otherwise H-covered Si(110), band of the Si-P stretch of PH2 bonded to Si (mixed with the motion of the slab's own bonds; one mode per cell) at the reacting site after the step PH3(g) → PH2* + H* (at two bonded surface atoms (bare Si and bare Si)), 1.3 nm² cell | DFT (PBEsol) (remark: the product may have lower forms) | harmonic wavenumber: 451 cm-1
amorphous SiO₂ surface model (OH coverage = 4.1 nm⁻²), band of the Si-O stretch of OH bonded to Si (mixed with the motion of the slab's own bonds; 4 modes per cell) at the reacting site before the step O-H* + Hf(NEtMe)4 → O-Hf(NEtMe)3* + HNEtMe, A_cell = 1.5 nm² | DFT (PBEsol) (remark: such values missed their lab check in r2SCAN+rVV10; one small patch, and a learned potential made the glass) | harmonic wavenumber (intensity-weighted mean): 944 cm-1